indium gallium aluminum oxide In2GaAlO6 [#8] | DFT-r2SCAN (remark: doubtful: two programs disagree under PBEsol) | hole mass (harmonic mean over directions) 2.368 m_e
hafnium zirconium titanium oxide Hf2ZrTiO8 [#25], pressurized to 3 GPa | SCAN | hole mass (harmonic mean over directions) 1.603 m_e
beta-lithium gallium oxide, ε_[010] = -1.5%, uniaxial | DFT-PBEsol | hole mass (harmonic mean over directions) 1.171 m_e | energy relative to the unstrained cell 0.920 meV/atom | uniaxial stress, positive in tension -1.606 GPa
GeSi11 [#5] | DFT-r2SCAN | hole mass (harmonic mean over directions) 0.212 m_e